crystal & symmetry & case & functional & density of states within about 0.2 eV of the Fermi energy [states/eV per atom] & E(ε) − E(0) [meV/atom] & σ (uniaxial, tension positive) [GPa] \\
\hline
HfSnS$_{2}$Se$_{2}$ & Cm, no. 8 & -4.5% uniaxial deformation along [001], cell otherwise fixed & rVV10 & 0.218 & 14.10 & -4.213 \\